At the r2SCAN+rVV10 level, Zn(H₂PO₄)₂·2H₂O [P2₁/c] shows a stiffness matrix element C11 of 80.7 GPa, a stiffness matrix element C12 of 44.5 GPa, a stiffness matrix element C13 of 31.7 GPa, a stiffness matrix element C22 of 105 GPa, a stiffness matrix element C23 of 49.9 GPa and a stiffness matrix element C33 of 94.0 GPa.
According to r2SCAN+rVV10, C₇H₄BrN [P2₁/c] has a hole mass 8° off the a-axis of 9.5 m_e, a hole effective mass m_h* at 8° from the (001) normal of 19 m_e and a b-axis hole effective mass of 28 m_e.
At the r2SCAN level, KSi (potassium silicide) [I4₁/acd] shows an EFG tensor eigenvalue V_zz for Si of -1.22 ×10²¹ V/m² and an EFG asymmetry parameter η at the Si site of 0.68.
At the r2SCAN level, the Nb-Mo compound Nb₁₅Mo [Cmmm] shows a width of the energy range where the principal components of Re ε differ in sign of 0.00 eV and an average interband ε₂ between 800 and 2500 nm of 17.
According to r2SCAN, Au4Al [I4/m] has a stiffness matrix element C11 of 151 GPa, a stiffness matrix element C12 of 108 GPa, a stiffness matrix element C13 of 133 GPa, a stiffness matrix element C33 of 167 GPa, a stiffness matrix element C44 of 35.0 GPa and a stiffness matrix element C66 of 16.5 GPa.
At the r2SCAN level, In₃SeS₃ [I4̄3m] shows a density of states at the Fermi level of 0.27 per eV per atom.
At the r2SCAN level, pyrochlore Ti₂Lu₂O₇ shows a n(Lu 5d) per atom summed over filled states of 1.1, a DOS-weighted average of E − E_VBM over occupied Lu 5d states of -3.20 eV, a n(Lu 4f) per atom summed over filled states of 14, a DOS-weighted average of E − E_VBM over occupied Lu 4f states of -2.30 eV, a n(Ti 3d) per atom summed over filled states of 1.9 and a DOS-weighted average of E − E_VBM over occupied Ti 3d states of -3.40 eV.
At the r2SCAN level, ZnSiAsP [Cc] shows a pressure derivative of the band gap of -25.6 meV/GPa, a computed volume deformation potential of the band gap a_V of 2.18 eV, a computed direct-gap volume deformation potential a_V of 2.18 eV and a modulus of hydrostatic compression of 85.1 GPa.
According to r2SCAN, Ti2NbGe [P4/mmm] has an EFG tensor eigenvalue V_zz for Ti of -0.70 ×10²¹ V/m², an EFG asymmetry parameter η at the Ti site of 0.00, an absolute value of the nuclear quadrupole coupling constant of titanium of 4.21 MHz, a highest nuclear quadrupole resonance frequency of titanium of 0.902 MHz, an EFG tensor eigenvalue V_zz for Nb of 6.04 ×10²¹ V/m² and an EFG asymmetry parameter η at the Nb site of 0.00.
At the r2SCAN level, ScHfCu2Sn2 [P3m1] shows a formation energy from the elements of -0.4 eV atom⁻¹.
According to r2SCAN, the Au-In compound AuIn [Pnma] has an unscreened Drude ħω_p of 6.96 eV, a minimum principal-axis bare plasma energy ħω_p,min of 6.10 eV, a lowest-energy plasmon of 10.43 eV, a plasmonic figure of merit −ε′/ε″ at 633 nm of 1.2, a solar-weighted absorptance of an optically thick sample of 20 % and a light transmittance τ_v of a 10 nm layer of 17 %.
At the r2SCAN level, Y₃Ga₂Si₂ (yttrium gallium silicide) [C2/m] shows a plasma frequency ω_p of 3.23 eV, an rms electron group velocity at E_F of 4.32 ×10⁵ m/s, a λ × ρ_0 of 21.8 ×10⁻¹⁶ Ω m², a minimum unscreened plasma frequency of 2.32 eV, a maximum plasma frequency of 3.83 eV and a figure of merit ρλ along the optimal transport axis of 15.8 ×10⁻¹⁶ Ω m².
According to r2SCAN+rVV10 shifted to the HSE06 gap, YTlP₂Se₆ [P2₁] has an index of refraction for b-polarized light (589 nm) of 3.04, a 589 nm refractive index along an indicatrix axis inclined at 15° to a of 3.04 and a refractive index (589 nm, 16° from c) of 3.13.
According to r2SCAN+rVV10 shifted to the HSE06 gap, C₉H₁₈N₂O₂ [P1̄] has a direct absorption onset at α = 1 μm⁻¹ of 5.76 eV, a computed absorption threshold measured from the band-gap energy of 0.08 eV, a direct absorption onset at α = 10 μm⁻¹ of 6.20 eV, a coefficient of direct absorption for 589 nm light of 0.00 per μm and an ideal solar cell efficiency for a 0.5 μm thick absorber with direct absorption only of 0.0 %.
At the r2SCAN+rVV10 shifted to the HSE06 gap level, LiNaGeSe₃ [Cmcm] shows a refractive index n (λ → ∞) of 2.44, an ion-clamped dielectric constant of 5.94, a n(589 nm) of 2.56, a birefringence Δn at long wavelengths of 0.015, an optical anisotropy Δn (589 nm) of 0.442 and a direct absorption onset at α = 1 μm⁻¹ of 1.36 eV.
According to r2SCAN, the Y-Sc-Ni-Zn compound YScNiZn [F4̄3m] has an average QTAIM charge of Y of 1.50 e, an average QTAIM charge of Sc of 1.45 e, an average QTAIM charge of Ni of -1.67 e and an average QTAIM charge of Zn of -1.28 e.
According to r2SCAN, CrRhGa2 [Fm-3m] has a net magnetization of 0.70 T and a spin polarisation P(E_F) of 75 %.
At the r2SCAN level, the Ni-Zn-Al compound NiZn₂Al [Pmmn] shows an atomic volume of 13 Å^3/atom.
At the r2SCAN level, HfVB4 [P6/mmm] shows a ρλ figure of merit along the worst transport axis of 11.9 ×10⁻¹⁶ Ω m².
According to r2SCAN, the Sc-Pd-Ga compound Sc₄PdGa₃ [P4/mmm] has an EFG tensor eigenvalue V_zz for Pd of -2.02 ×10²¹ V/m², an EFG asymmetry parameter η at the Pd site of 0.00, an absolute value of the nuclear quadrupole coupling constant of palladium of 32.3 MHz and a highest nuclear quadrupole resonance frequency of palladium of 9.68 MHz.
According to r2SCAN, the Sc-Co-Pt compound Sc₂CoPt [Fm3̄m] has a magnetic moment of 0.3 μB/atom.
At the r2SCAN level, the La-Mg-Ag compound La₂MgAg [P4/mmm] shows a net magnetization of 0.055 T and a spin polarisation P(E_F) of 17 %.
According to r2SCAN+rVV10, Rb₂KAcCl₆ (rubidium potassium actinium chloride) [P2₁/c] has a computed direct band gap of 6.00 eV and a computed fundamental gap including spin–orbit effects of 5.93 eV.
According to r2SCAN shifted to the HSE06 gap, Sr₂Cu₂S₃ (strontium copper sulfide) [C2/m] has a refractive index (589 nm, 45° from c) of 2.45, a 589 nm refractive index along an indicatrix axis inclined at 30° to a of 2.61 and an index of refraction for b-polarized light (589 nm) of 2.70.